We ran PBEsol ΔSCF on r²SCAN+rVV10 geometries on a Hf atom (in C5H6HfO; bonded to O and 5 C, and to 3 O of the surface) of the adsorbed product of the step (O)2Hf(C5H5)(NMe2)* + H2O → (O)2Hf(C5H5)(OH)* + HNMe2 (earlier: HfCp(NMe2)3 binds at O-H and loses NMe2 as HNMe2, then the grafted group loses NMe2 as HNMe2 to another O-H) on OH-terminated m-HfO2(-111) (terminal OH: 2.3 nm⁻², bridging OH: 2.3 nm⁻²) (surface coverage 0.76 nm⁻²) (remark: its lab check passed, but had no case like this; its calibration, in a metal, may not carry over; the product may have lower forms; less sure for a transition metal in a compound) and found that its core-level Hf 4f7/2 binding energy (from the vacuum level of the adsorbate-free surface, calibrated to one measured line) is 20.85 eV.
When a Hf atom (in C5H7HfO2; bonded to 2 O and 5 C, and to O of the surface) of the adsorbed product of the step O-Hf(C5H5)(NMe2)(OH)* + H2O → O-Hf(C5H5)(OH)2* + HNMe2 (earlier: HfCp(NMe2)3 binds at O-H and loses NMe2 as HNMe2, then H2O replaces the grafted group's NMe2 with OH, releasing HNMe2) on α-cristobalite SiO2(101) with 4.9 single silanols per nm² (coverage 0.61 per nm²) is calculated with r²SCAN ΔSCF on r²SCAN+rVV10 geometries (remark: its lab check passed, but had no case like this; its calibration, in a metal, may not carry over; the product may have lower forms; less sure for a transition metal in a compound), the core-level Hf 4f7/2 binding energy (from the vacuum level of the adsorbate-free surface, calibrated to one measured line) is 22.38 eV.
We ran PBEsol ΔSCF on r²SCAN+rVV10 geometries on a Hf atom (in C6H18HfN3; bonded to 3 N, and to 2 N of the surface) of the adsorbed product of the step Hf(NMe2)4 → Hf(NMe2)3* + NMe2* on clean AlN(10-10) surface (surface coverage 1.08 nm⁻²) (remark: its lab check passed, but had no case like this; its calibration, in a metal, may not carry over; the product may have lower forms; less sure for a transition metal in a compound) and found that its core-level Hf 4f7/2 binding energy (from the vacuum level of the adsorbate-free surface, calibrated to one measured line) is 20.78 eV.